Relaxed structures from a DFT study of interstitial Be at the As core of the 90° Shockley partial in BAs (F-43m)

They can include metastable forms and reference structures, such as a clean host or a free molecule. Learned potentials proposed many of the starting structures, and made any amorphous part.

The defect in the dipole's cell (As288B288Be, charge +1), relaxed in r2SCAN:
577
Lattice="16.5858 -16.6472 0.0114 18.557 16.6472 -0.0169 0 0 13.5337" pbc="T T T"
As 17.338 -14.202 0.014
B 19.25 -13.492 0.018
As 13.289 -11.442 0.008
As 19.157 -11.419 0.013
B 15.241 -10.737 0.013
B 21.074 -10.699 0.01
As 9.282 -8.68 0.009
As 15.204 -8.654 0.01
As 21.042 -8.645 0.009
B 17.162 -7.964 0.012
As 17.179 -5.887 0.015
As 22.987 -5.911 0.008
B 24.934 -5.258 0.022
B 7.26 -5.171 0.004
B 13.262 -5.176 0.007
B 19.142 -5.199 0.014
As 24.964 -3.209 0.033
As 13.34 -3.087 0.01
As 19.221 -3.125 0.019
B 3.224 -2.429 0.017
B 15.352 -2.415 0.015
B 21.191 -2.444 0.014
As 15.567 -0.339 0.03
B 1.006 0.357 0.019
B 17.55 0.352 0.019
As 17.785 2.426 0.015
As 30.001 2.37 0
As 6.493 2.49 0.004
As 12.061 2.554 0.024
B 25.812 3.028 -0.001
B 19.773 3.121 0.013
B 31.944 3.126 -0.001
B 13.996 3.178 0.012
As 25.842 5.141 -0.005
As 14.076 5.228 0.009
As 19.884 5.197 0.008
B 27.839 5.843 -0.007
B 16.018 5.904 0.006
B 21.866 5.88 0.007
As 10.252 7.981 -0.006
As 16.055 7.965 0.002
As 21.904 7.966 0.002
B 12.197 8.625 0.004
B 17.996 8.661 0
B 23.873 8.658 0.001
As 12.194 10.658 0.012
As 17.982 10.732 -0.005
As 23.861 10.754 -0.004
B 19.92 11.433 -0.005
As 19.846 13.51 -0.007
B 26.912 -2.592 0.078
As 3.002 -0.336 0.055
B 6.746 0.394 0.074
As 27.196 -0.584 0.305
B 11.6 0.57 0.297
B 9.948 0.565 0.993
As 9.324 2.542 1.527
B 10.281 -5.126 1.646
As 10.304 -3.006 1.587
As 29.507 -0.556 1.563
B 7.366 5.973 1.644
As 14.426 -14.213 1.695
B 16.348 -13.496 1.704
As 16.243 -11.423 1.702
As 22.043 -11.392 1.692
B 12.26 -10.784 1.699
B 18.179 -10.726 1.704
As 12.238 -8.671 1.693
As 18.141 -8.653 1.702
As 23.933 -8.642 1.681
B 8.291 -7.965 1.701
B 14.213 -7.968 1.703
B 20.083 -7.955 1.702
B 25.874 -7.994 1.699
As 25.875 -5.963 1.709
As 14.23 -5.873 1.705
As 20.099 -5.89 1.705
As 8.292 -5.839 1.691
B 27.819 -5.347 1.724
B 16.212 -5.193 1.707
B 22.049 -5.207 1.702
As 27.832 -3.338 1.743
As 4.249 -3.102 1.712
As 16.293 -3.111 1.713
As 22.118 -3.14 1.709
B 29.719 -2.585 1.679
B 24.072 -2.474 1.718
B 6.205 -2.365 1.724
B 12.383 -2.354 1.683
B 18.283 -2.424 1.711
As 24.227 -0.397 1.701
As 18.478 -0.35 1.707
B 20.483 0.345 1.694
B 33.27 0.35 1.661
B 14.687 0.365 1.73
As 26.727 2.325 1.717
As 14.895 2.442 1.705
As 20.735 2.415 1.698
As 3.646 2.458 1.703
B 28.879 2.973 1.686
B 16.855 3.127 1.705
B 22.769 3.083 1.694
B 5.523 3.198 1.686
B 11.176 3.306 1.685
As 28.831 5.115 1.684
As 16.962 5.2 1.698
As 22.851 5.173 1.693
As 11.203 5.311 1.693
B 24.851 5.845 1.696
B 13.142 5.935 1.698
B 18.924 5.894 1.698
As 13.161 7.972 1.702
As 18.966 7.97 1.693
As 24.875 7.96 1.69
B 15.093 8.656 1.693
B 20.925 8.664 1.692
As 15.08 10.711 1.688
As 20.914 10.748 1.69
B 17.002 11.418 1.685
B 22.868 11.456 1.69
As 16.933 13.485 1.675
B 18.843 14.201 1.681
As 18.643 16.294 1.68
As 12.724 -0.281 1.768
B 26.154 0.307 1.772
B 3.972 0.378 1.762
As 6.037 -0.265 1.863
As 9.845 -0.237 3.025
B 8.352 3.28 3.248
B 9.403 -2.3 3.288
As 32.353 -0.38 3.326
B 30.37 0.299 3.294
As 8.331 5.304 3.314
As 17.341 -14.2 3.398
B 19.251 -13.486 3.403
As 13.291 -11.446 3.387
As 19.157 -11.418 3.395
B 15.243 -10.739 3.392
B 21.078 -10.711 3.391
As 9.281 -8.684 3.39
As 15.207 -8.657 3.392
As 21.045 -8.651 3.391
B 11.25 -7.955 3.38
B 17.165 -7.964 3.394
B 22.978 -7.961 3.379
As 17.183 -5.887 3.395
As 22.986 -5.914 3.393
As 11.257 -5.835 3.365
B 24.928 -5.264 3.399
B 13.251 -5.161 3.396
B 19.145 -5.196 3.396
B 7.311 -5.113 3.393
As 24.961 -3.222 3.409
As 30.659 -3.212 3.39
As 13.307 -3.063 3.407
As 19.228 -3.123 3.4
As 7.3 -2.974 3.388
B 26.904 -2.615 3.428
B 3.206 -2.432 3.395
B 15.335 -2.408 3.407
B 21.196 -2.434 3.401
As 26.959 -0.595 3.38
As 21.37 -0.359 3.4
As 2.982 -0.338 3.409
As 15.545 -0.333 3.443
B 23.342 0.314 3.406
B 1.009 0.36 3.384
B 11.785 0.395 3.443
B 17.55 0.353 3.416
As 17.789 2.427 3.396
As 23.705 2.376 3.415
As 30.004 2.371 3.351
As 12.024 2.483 3.372
As 6.471 2.559 3.392
B 25.788 3.036 3.408
B 13.972 3.142 3.392
B 19.78 3.119 3.39
B 31.95 3.122 3.362
As 25.835 5.144 3.404
As 14.063 5.209 3.388
As 19.889 5.197 3.387
B 27.838 5.835 3.38
B 16.011 5.891 3.388
B 21.874 5.881 3.385
B 10.252 5.973 3.376
As 10.253 7.999 3.387
As 16.049 7.957 3.384
As 21.913 7.973 3.382
B 12.198 8.641 3.398
B 17.991 8.656 3.384
B 23.89 8.671 3.383
As 12.194 10.675 3.411
As 17.978 10.728 3.379
As 23.889 10.784 3.378
B 14.112 11.381 3.386
B 19.914 11.429 3.379
As 19.837 13.505 3.374
B 15.96 14.18 3.366
B 6.926 0.564 3.689
B 8.569 0.557 4.399
B 27.804 0.404 4.783
As 9.19 2.524 4.926
As 10.291 -3.007 5.037
As 29.608 -0.425 5.033
B 33.256 0.347 5.045
B 7.374 5.963 5.03
As 14.407 -14.217 5.08
B 16.338 -13.503 5.089
As 16.238 -11.428 5.087
As 22.041 -11.382 5.09
B 12.285 -10.755 5.079
B 18.175 -10.73 5.088
As 12.251 -8.657 5.072
As 18.137 -8.657 5.086
As 23.94 -8.641 5.066
B 8.288 -7.973 5.083
B 14.221 -7.962 5.082
B 20.078 -7.962 5.084
B 25.877 -7.973 5.085
As 14.236 -5.873 5.082
As 20.092 -5.899 5.088
As 25.877 -5.937 5.096
As 8.291 -5.848 5.08
B 27.814 -5.286 5.114
B 16.216 -5.193 5.086
B 22.037 -5.221 5.087
B 10.274 -5.129 5.062
As 22.098 -3.167 5.096
As 27.811 -3.245 5.144
As 4.229 -3.12 5.08
As 16.301 -3.116 5.089
B 24.045 -2.525 5.11
B 29.69 -2.519 5.074
B 6.164 -2.369 5.078
B 18.286 -2.424 5.09
B 12.335 -2.35 5.119
As 24.156 -0.483 5.121
As 18.478 -0.348 5.096
B 20.451 0.349 5.091
B 3.853 0.375 5.117
B 14.569 0.37 5.147
As 14.88 2.44 5.092
As 20.715 2.419 5.088
As 26.972 2.382 5.05
As 3.642 2.465 5.085
B 16.851 3.122 5.085
B 22.733 3.101 5.089
B 28.993 3.071 5.07
B 5.527 3.219 5.088
B 11.127 3.179 5.059
As 11.176 5.239 5.062
As 16.961 5.198 5.081
As 22.839 5.181 5.083
As 28.88 5.167 5.069
B 24.839 5.848 5.086
B 13.121 5.901 5.079
B 18.924 5.888 5.079
As 13.149 7.952 5.084
As 18.965 7.965 5.076
As 24.871 7.96 5.079
B 15.088 8.639 5.076
B 20.924 8.657 5.075
As 15.08 10.694 5.072
As 20.909 10.74 5.07
B 17 11.416 5.07
B 22.861 11.443 5.069
As 16.936 13.489 5.064
B 18.849 14.201 5.067
As 18.655 16.296 5.06
As 5.803 -0.285 5.168
As 12.492 -0.259 5.241
Be 26.151 0.102 5.446
As 8.676 -0.266 6.402
As 11.269 -5.859 6.746
B 9.139 -2.33 6.662
As 32.381 -0.375 6.745
B 30.437 0.308 6.725
B 8.349 3.259 6.659
As 8.323 5.288 6.716
As 17.337 -14.201 6.785
B 19.249 -13.492 6.787
As 13.289 -11.443 6.776
As 19.157 -11.419 6.78
B 15.242 -10.737 6.779
B 21.074 -10.699 6.776
As 9.278 -8.69 6.775
As 15.204 -8.655 6.777
As 21.042 -8.644 6.776
B 11.253 -7.971 6.762
B 17.161 -7.965 6.779
B 22.979 -7.959 6.762
As 17.177 -5.888 6.781
As 22.987 -5.911 6.776
B 24.933 -5.258 6.793
B 7.26 -5.173 6.771
B 13.261 -5.178 6.773
B 19.138 -5.2 6.781
As 24.962 -3.211 6.815
As 30.656 -3.224 6.757
As 7.194 -3.079 6.765
As 13.338 -3.089 6.776
As 19.214 -3.127 6.785
B 3.224 -2.428 6.786
B 15.35 -2.416 6.779
B 21.178 -2.441 6.786
As 21.328 -0.365 6.797
As 3.001 -0.336 6.828
As 15.563 -0.34 6.793
B 23.29 0.303 6.79
B 1.005 0.358 6.797
B 6.746 0.395 6.841
B 17.544 0.351 6.78
As 17.783 2.425 6.78
As 23.687 2.358 6.77
As 30.003 2.37 6.776
As 6.493 2.49 6.77
As 12.062 2.554 6.789
B 25.788 2.958 6.795
B 19.77 3.12 6.78
B 31.945 3.127 6.765
B 13.997 3.178 6.776
As 25.84 5.104 6.763
As 14.076 5.228 6.774
As 19.884 5.196 6.775
B 27.835 5.826 6.76
B 16.019 5.904 6.772
B 21.866 5.877 6.776
B 10.25 5.951 6.75
As 10.252 7.984 6.758
As 16.055 7.965 6.77
As 21.904 7.963 6.77
B 12.193 8.642 6.775
B 17.996 8.661 6.767
B 23.875 8.651 6.77
As 12.187 10.683 6.789
As 17.982 10.732 6.763
As 23.862 10.75 6.764
B 14.112 11.374 6.757
B 19.92 11.433 6.763
As 19.846 13.51 6.763
B 15.956 14.178 6.754
B 26.905 -2.6 6.886
B 11.602 0.57 7.062
As 27.135 -0.616 7.266
B 9.949 0.565 7.758
As 29.489 -0.548 8.299
As 9.325 2.542 8.292
As 23.933 -8.646 8.446
B 10.28 -5.128 8.412
As 10.304 -3.008 8.354
B 12.383 -2.355 8.449
B 33.25 0.349 8.446
B 11.177 3.306 8.45
B 7.366 5.97 8.41
As 16.93 13.486 8.447
As 14.415 -14.213 8.469
B 16.342 -13.498 8.474
As 16.24 -11.426 8.47
As 22.042 -11.394 8.459
B 12.255 -10.787 8.466
B 18.176 -10.729 8.471
As 12.235 -8.674 8.46
As 18.137 -8.657 8.469
B 8.29 -7.971 8.467
B 14.21 -7.971 8.469
B 20.079 -7.96 8.469
B 25.877 -8.002 8.463
As 25.875 -5.974 8.475
As 14.227 -5.876 8.472
As 20.091 -5.896 8.471
As 8.292 -5.843 8.457
B 27.812 -5.33 8.519
B 16.208 -5.195 8.474
B 22.04 -5.218 8.47
As 22.098 -3.152 8.476
As 4.25 -3.103 8.479
As 16.286 -3.114 8.48
B 29.702 -2.576 8.451
B 24.047 -2.492 8.496
B 6.206 -2.365 8.491
B 18.271 -2.427 8.478
As 24.172 -0.41 8.484
As 12.724 -0.282 8.534
As 18.438 -0.349 8.487
B 20.411 0.345 8.479
B 3.973 0.378 8.532
B 14.686 0.364 8.496
As 26.725 2.282 8.535
As 14.894 2.441 8.47
As 20.714 2.414 8.474
As 3.646 2.457 8.471
B 28.869 2.973 8.461
B 16.854 3.127 8.472
B 22.751 3.086 8.479
B 5.523 3.197 8.453
As 28.825 5.111 8.453
As 16.962 5.199 8.465
As 22.845 5.171 8.468
As 11.203 5.311 8.457
B 24.852 5.819 8.472
B 13.142 5.935 8.462
B 18.923 5.893 8.465
As 24.877 7.947 8.457
As 13.16 7.972 8.466
As 18.966 7.969 8.46
B 15.092 8.656 8.46
B 20.924 8.664 8.459
As 15.078 10.711 8.458
As 20.914 10.748 8.456
B 17 11.418 8.454
B 22.868 11.456 8.456
B 18.84 14.201 8.452
As 18.632 16.293 8.458
As 27.803 -3.308 8.563
As 6.038 -0.266 8.63
B 26.139 0.256 8.767
As 9.845 -0.237 9.791
B 8.352 3.279 10.014
B 11.249 -7.957 10.148
B 22.969 -7.98 10.145
As 11.256 -5.836 10.132
B 9.404 -2.3 10.055
As 32.291 -0.384 10.098
B 30.25 0.31 10.069
As 29.971 2.382 10.132
As 12.024 2.483 10.139
B 31.931 3.118 10.135
As 8.331 5.301 10.08
B 10.252 5.969 10.143
As 21.912 7.975 10.15
B 23.89 8.67 10.147
As 17.978 10.728 10.146
As 23.89 10.783 10.143
B 19.914 11.428 10.145
As 19.837 13.504 10.141
B 15.947 14.18 10.134
As 17.338 -14.202 10.166
B 19.248 -13.489 10.17
As 13.283 -11.449 10.156
As 19.154 -11.422 10.162
B 15.238 -10.743 10.159
B 21.074 -10.718 10.157
As 9.279 -8.686 10.157
As 15.203 -8.66 10.159
As 21.038 -8.662 10.158
B 17.16 -7.969 10.161
As 17.177 -5.892 10.162
As 22.969 -5.941 10.158
B 24.912 -5.317 10.161
B 13.25 -5.162 10.164
B 19.138 -5.203 10.163
B 7.311 -5.113 10.158
As 24.917 -3.299 10.173
As 30.646 -3.207 10.162
As 13.305 -3.064 10.175
As 19.213 -3.13 10.166
As 7.301 -2.975 10.154
B 3.206 -2.432 10.162
B 15.332 -2.409 10.176
B 21.174 -2.445 10.167
As 21.319 -0.369 10.164
As 2.98 -0.339 10.177
As 15.534 -0.332 10.218
B 23.273 0.301 10.153
B 1.005 0.359 10.153
B 11.785 0.395 10.21
B 17.53 0.354 10.195
As 17.782 2.427 10.168
As 23.696 2.362 10.19
As 6.471 2.558 10.159
B 25.799 3.009 10.226
B 13.972 3.141 10.158
B 19.771 3.123 10.164
As 25.837 5.125 10.188
As 14.063 5.207 10.153
As 19.886 5.2 10.157
B 27.836 5.834 10.152
B 16.011 5.89 10.155
B 21.871 5.885 10.156
As 10.253 7.993 10.154
As 16.049 7.956 10.151
B 12.199 8.631 10.164
B 17.991 8.655 10.151
As 12.195 10.661 10.181
B 14.107 11.383 10.154
B 26.818 -2.602 10.267
B 6.928 0.563 10.455
As 26.48 -0.604 10.594
B 8.57 0.557 11.166
As 24.2 -0.564 11.736
As 9.19 2.524 11.693
As 14.399 -14.218 11.847
B 12.282 -10.751 11.847
As 12.252 -8.655 11.84
As 23.936 -8.649 11.833
B 8.288 -7.97 11.85
B 14.22 -7.96 11.849
As 14.236 -5.872 11.849
As 8.291 -5.847 11.847
B 10.274 -5.128 11.829
As 4.23 -3.121 11.845
As 10.291 -3.007 11.805
B 29.665 -2.509 11.839
B 6.165 -2.369 11.844
As 29.491 -0.415 11.801
B 33.228 0.346 11.805
B 28.955 3.086 11.847
B 11.127 3.178 11.826
As 11.176 5.237 11.83
As 16.959 5.199 11.849
As 22.84 5.185 11.849
As 28.879 5.173 11.839
B 13.123 5.895 11.845
B 18.922 5.891 11.848
B 7.373 5.958 11.797
As 13.152 7.942 11.848
As 18.965 7.966 11.843
As 24.87 7.967 11.843
B 15.088 8.637 11.841
B 20.923 8.659 11.842
As 15.08 10.694 11.836
As 20.909 10.741 11.836
B 16.999 11.416 11.835
B 22.861 11.443 11.834
As 16.932 13.49 11.828
B 18.846 14.201 11.831
As 18.64 16.293 11.82
B 16.333 -13.506 11.855
As 16.234 -11.431 11.854
As 22.039 -11.386 11.857
B 18.172 -10.734 11.854
As 18.133 -8.662 11.854
B 20.073 -7.97 11.851
B 25.874 -7.986 11.854
As 25.874 -5.956 11.864
As 20.083 -5.91 11.854
B 27.814 -5.315 11.88
B 16.216 -5.194 11.854
B 22.027 -5.241 11.85
As 27.802 -3.286 11.906
As 22.072 -3.192 11.857
As 16.299 -3.116 11.858
B 24.011 -2.58 11.853
B 18.284 -2.425 11.859
B 12.334 -2.349 11.888
As 5.805 -0.286 11.934
As 18.473 -0.349 11.87
B 20.447 0.35 11.858
B 3.855 0.374 11.881
B 14.564 0.371 11.92
As 14.877 2.441 11.862
As 20.715 2.421 11.857
As 26.983 2.35 11.902
As 3.642 2.463 11.851
B 16.848 3.123 11.856
B 22.733 3.103 11.855
B 5.527 3.217 11.855
B 24.839 5.862 11.853
As 12.49 -0.258 12.011
B 27.542 0.31 12.039
As 8.677 -0.265 13.169
B 9.14 -2.33 13.429
B 8.348 3.258 13.426
B 11.256 -7.965 13.53
B 22.979 -7.959 13.529
As 11.271 -5.855 13.514
As 30.655 -3.224 13.513
As 7.194 -3.078 13.532
As 21.405 -0.372 13.512
As 32.364 -0.378 13.508
B 23.439 0.31 13.499
B 30.413 0.297 13.475
As 23.735 2.377 13.513
As 8.322 5.286 13.484
B 10.249 5.949 13.519
B 14.111 11.371 13.52
B 15.954 14.178 13.515
